[a mean-field microkinetic model on r2SCAN+rVV10//rev-vdW-DF2 (worse than guessing on published processes)] RuCl₄–purge–SiH₃N(CH₃)₂–purge sequence for thermal atomic layer deposition of RuSi on RuSi(110) (CsCl prototype, Ru/Si surface termination), doses: 10 Pa for 2 s then 100 Pa for 10 s, with 5 s purges (remark: this model missed its lab check; growth from the precursor alone may be false; some by-products' volatility is assumed; the precursor may be bound too weakly, as this method favours another spin; saturation is unsure, as dense layers rebuild the surface; no growth of RuSi, with solid C favoured; that may be false, as this functional puts deposition too far uphill; not yet steady): net Ru deposition per ALD cycle at 100 °C = 0.067 atoms/nm², net Si deposition per ALD cycle at 100 °C = 0.0053 atoms/nm²
[rev-vdW-DF2//r2SCAN+rVV10] initially bare HfO₂(1̄11) (monoclinic phase) + 1.5 HCl/nm² adsorbed, removal of one surface atom as H2O(g), 1.31 nm² cell (remark: not checked against measurements; an upper bound): E_removal (easiest site found, any ligands from the surface) = 2.48 eV